First-principles data

According to r2SCAN meta-GGA, GeTa(PO4)3 (R3c) has a calculated E_gap of 4.4 eV.

According to r2SCAN meta-GGA, LaCo6As4 (P-6m2) has a calculated E_gap of 0.0 eV.

At the r2SCAN meta-GGA level, Nb6AlSn (Pm-3) shows an unscreened Drude plasma frequency ħω_p of 3.77 eV, a lowest-energy plasmon of 19.08 eV, a total solar absorptance of an opaque surface of 38 %, a daylight transmission at 10 nm thickness of 19 % and a ⟨ε2^inter⟩ (800–2500 nm) of 46.

At the r²SCAN+rVV10 shifted to the HSE06 gap level, CuNpBr6 (C2) shows a refractive index n (λ → ∞) of 2.11, an ε∞ of 4.46, a refractive index n (λ = 589 nm) of 2.30, a static electronic birefringence of 0.213, a Δn at 589 nm of 0.226 and a direct-transition absorption onset at α = 1 × 10⁴ cm⁻¹ of 1.67 eV.

According to r2SCAN meta-GGA, Hf2TiNi3PdAs4 (Pm) has a maximum ρλ over the transport axes of 146 ×10⁻¹⁶ Ω m².

At the r2SCAN meta-GGA level, NiCu2 (Cm) shows a mean net atomic charge of Ni from Bader analysis of -0.06 e and a mean net atomic charge of Cu from Bader analysis of 0.03 e.

At the r2SCAN meta-GGA level, PtIn8O8 (Fm-3m) shows a mean net atomic charge of Pt from Bader analysis of -1.43 e, a mean net atomic charge of In from Bader analysis of 1.48 e and a mean net atomic charge of O from Bader analysis of -1.30 e.

At the r²SCAN shifted to the HSE06 gap level, YIrH6 (R-3m) shows a refractive index n (λ → ∞) of 2.51, an ε∞ of 6.29, a refractive index n (λ = 589 nm) of 2.64, a static electronic birefringence of 0.063, a Δn at 589 nm of 0.078 and a νd of 16.

According to r2SCAN meta-GGA, FeIr2Ge4 (C2/m) has a partial DOS of Fe 3d states at EF per eV and Fe atom of 0.46, a partial DOS of Ir 5d states at EF per eV and Ir atom of 0.27, a partial DOS of Ge 4s states at EF per eV and Ge atom of 0.026 and a partial DOS of Ge 4p states at EF per eV and Ge atom of 0.23.

According to r²SCAN+rVV10, KBiMgSe3 (P21/m) has an average volume of potassium atoms by Bader partitioning of 22.1 Å3, an average volume of bismuth atoms by Bader partitioning of 24.4 Å3, an average volume of magnesium atoms by Bader partitioning of 6.5 Å3 and an average volume of selenium atoms by Bader partitioning of 40.9 Å3.

According to r2SCAN meta-GGA, Zr8RhPd3 (P4/mmm) has an atomic volume of 20 Å3/atom.

At the r2SCAN meta-GGA level, Sr2AgAuP2 (P-6m2) shows a stiffness coefficient c11 of 151 GPa, a stiffness coefficient c12 of 55.7 GPa, a stiffness coefficient c13 of 30.1 GPa, a stiffness coefficient c33 of 90.7 GPa and a stiffness coefficient c44 of 33.7 GPa.

At the r2SCAN meta-GGA level, CaLa6Y (P4/mmm) shows an elastic shear modulus of 18.1 GPa, a Young's modulus E of 43.3 GPa, a Poisson's ratio (μ) of 0.20, a mass per unit volume of 5.14 g/cm³, a hydrostatic bulk modulus of 24.1 GPa and a universal anisotropy index (5G_V/GR + KV/KR − 6) of 0.76.

At the r2SCAN meta-GGA level, VPd6Au3 (P2_1/m) shows a heat of formation of -0.2 eV per atom.

At the r2SCAN meta-GGA level, K3TaO4 (Fmm2) shows an electron effective mass along the a axis of 0.57 mₑ, a me* along c of 0.59 mₑ and a me*[010] of 0.64 mₑ.

At the r2SCAN meta-GGA level, Mg2Ag2Al (C2/c) shows a B0 of 60 GPa.